First-principles data

Calculations on the Sb_Ge defect in Ge4S3Se in P-1 (ordered-alloy cell, site 2i, S coordination number 3, mean interatomic distance to these S atoms 2.44 Å) with DD-RSH-CAM yield a distance between Sb and its nearest neighbor S in the +1 charge state of 2.49 Å, an off-center distance of the Sb dopant, charge state +1 of 0.04 Å, a distance between Sb and its nearest neighbor S in the -1 charge state of 2.55 Å and an off-center distance of the Sb dopant, charge state -1 of 0.72 Å.